Simulation summary

## titanium tungsten carbide Ti12W16C19 [R3m, no. 160]
r2SCAN results
computed bandgap energy: 0.00 eV

## Ni2Sb2Se5 [C2/m, no. 12]
r2SCAN+rVV10 results
atomic volume: 22.2 Å³/atom

## Al2Cu3Nd4Ca4O16 [I4/mmm, no. 139]
r2SCAN results
heat of formation: -2.88 eV per atom

## barium indium aluminum silicide BaInAlSi [P21/c, no. 14]
r2SCAN results
magnetic moment per atom: 0.00 μB/atom

## lanthanum gallium phosphide La2GaP3 [Pnma, no. 62], no spin
r2SCAN+rVV10 results
heat of formation: -1.34 eV per atom

## V2PdAu2 intermetallic [C2/m, no. 12], double counting: fixed, bands: pbesol, kelvin: 600
PBEsol+DMFT at 600 K with a fixed double counting, paramagnetic results
charge gap of the paramagnetic DMFT solution: 0.0 eV
DMFT mass enhancement: 3.47
DMFT electronic specific heat coefficient per formula unit: 79.4 mJ/(mol K²)
largest dynamically screened local magnetic moment along a single axis in the paramagnetic phase (DMFT): 1.97 μ_B
highest DMFT-calculated instantaneous local moment along the quantization axis: 2.65 μ_B

## SrSn2 intermetallic [R-3m, no. 166]
HSE06 with spin-orbit coupling results
HSE06 separation of the Weyl nodes closest to the Fermi level: 0.00 Å⁻¹
log10 of the conduction electron concentration in cm⁻³ at 300 K (HSE06): 20.0

## Fr3KPt2BiSb3 [P21/m]
r2SCAN+rVV10 results
elastic shear modulus: 8 GPa
Young's modulus of elasticity: 22 GPa

## cadmium zinc telluride CdZnTe2 [P-4m2, no. 115]
r2SCAN results
heat of formation: -0.56 eV per atom

## Ti3Ru2Ir3Si2O20 [Cmm2]
r2SCAN+U results
bulk elastic modulus: 271 GPa

## Cs2MgTe2 [P42/mcm]
HSE06 results
computed bandgap energy: 2.99 eV

## lanthanum indium oxide LaIn3O6 [Cmcm, no. 63]
r2SCAN results
magnetic moment per atom: 0.00 μB/atom